First-principles data

HfNiGa in P-62m / WC / density of states within about 0.2 eV of the Fermi level 0.316 states/eV per atom